First-principles data

When RuO4 adsorbed on a full inhibitor layer of butanal (bound by butanal → C4H8O*; 0.9 per nm²) on amorphous Si3N4 with surface densities of 4.3 NH2 and 4.3 NH per nm² (lateral cell area 1.16 nm², under 10 Pa of gas) is calculated with transition-state theory on HSE06-D3(BJ)//r2SCAN+rVV10 (remark: not checked against measurements; one patch of a glass that a learned potential made; the slab has a lower form; with estimated vibrations), the common logarithm of the fraction of sites occupied by the intact molecule at equilibrium at 250 °C, disregarding reactions is -5.2.

We ran ωB97X-D3(BJ) on gaseous ZrH3⁺ (singlet, cation of: zirconium trihydride) and found that its zero-point vibrational energy is 0.442 eV.

When Al_Cu–V_Cu defect complex in Cu2Al3 in P-3m1 is calculated with RPBE (remark: not checked against measurements), the pairing energy for Cu vacancy and Al on Cu's site (positive means attraction) is 0.17 eV.

When a 4-atom Sb cluster on bare monoclinic HfO2(-111) (unreacted with the surface) is calculated with r2SCAN+rVV10 (remark: this method missed its lab check; the flat form isn't level), the energy of the heaped or upright form less the flat-lying form is -0.39 eV.

When a pair of neutral C and K atoms in vacuum (lowest state found, impact parameter b = 0, vs. Ecm) is calculated with scalar-relativistic Hartree-Fock (remark: not checked against measurements), the minimum approach distance at an energy of 1000 eV is 0.3181 Å and the minimum approach distance at an energy of 3000 eV is 0.1886 Å.

When the reaction Ru(dmbd)(CO)3 → Ru(dmbd)(CO)2* + CO* (Ru(dmbd)(CO)3 = tricarbonyl(2,3-dimethylbutadiene)ruthenium) on bare Pt(111) (1.07 nm² cell, gas at 10 Pa) is calculated with transition-state theory on r2SCAN+rVV10 (remark: this method missed its lab check on sticking probabilities; its electronic state is in doubt), the lg(k_rev/s⁻¹), T = 250 °C is 0.7 and the log10 of the reaction probability per surface collision at 250 °C is 0.0.

When a surface Ru atom (bonded to H and 9 Ru, and to C of the adsorbate; level with the adsorbate-free surface's top heavy atom; one of 3 alike) beside reacted (benzene)(1,3-cyclohexadiene)ruthenium (split into C12H13Ru (on Ru) and H (on Ru)) on bare Ru(0001) surface (0.99 nm⁻² coverage) is calculated with r2SCAN+rVV10 (remark: other products may be lower), the internuclear distance of the ruthenium-hydrogen bond is 1.95 Å, the minimum bond distance r_min(Ru–Ru) is 2.57 Å, the length of the longest ruthenium–ruthenium bond is 2.79 Å and the Ru(surface)-C(adsorbate) bond distance is 2.36 Å.

When a Si atom (bonded to 4 O at 1.60 to 1.61 Å; 5.7 Å into the amorphous SiO2 from the interface) in a stack of non-crystalline Y2O3 layer over a non-crystalline SiO2 underlayer is calculated with HSE06 ΔSCF (remark: atoms' shifts narrowly missed their lab check; one small model of the interface; the frozen core made Si's shifts 12% too large in test molecules), the Si 2p binding energy shift relative to the average inside the amorphous SiO2 is -0.17 eV.

We ran ωB97M-V//PBE0-D3(BJ) on the gas-phase reaction RuCpEt(CO)2 + SiH4 → RuCpH(CO)2 + SiH3Et (remark: not checked against measurements) and found that its ΔrH(298 K) is -65.8 kJ mol⁻¹, its Gibbs free energy change of the reaction at 298 K and 1 bar is -75 kJ mol⁻¹, its Gibbs free energy change of the reaction at 500 K and 1 bar is -82 kJ mol⁻¹ and its Gibbs free energy change of the reaction at 700 K and 1 bar is -89 kJ mol⁻¹.

When H2 adsorbed on amorphous MoO3 with 4.1 OH per nm² (a model of molybdenum's native oxide) (1.46 nm² cell) is calculated with transition-state theory on ωB97M-V//r2SCAN+rVV10 (remark: not checked against measurements; one patch of a glass that a learned potential made), the base-10 logarithm of the rate constant for desorption of the intact molecule in s⁻¹ at 350 °C is 13.1 and the base-10 logarithm of the rate constant for desorption of the intact molecule in s⁻¹ at 450 °C is 13.1.

When cleavage fracture on (01-12) planes in SiC in P63mc (4H phase, two C-terminated surfaces formed by splitting a single atomic layer between them) is calculated with HSE06 on r2SCAN geometries (remark: not checked against measurements; may depend on the slab's thickness), the relaxed work of separation W_sep in the 1×1 surface cell (both surfaces combined) is 6.93 J m⁻².

We ran CCSD(T)//ωB97X-D3(BJ) on the gas-phase dissociative electron attachment e⁻ + SeHMe → SeH + CH3⁻ (remark: not checked against measurements) and found that its thermochemical onset at 0 K is 2.57 eV.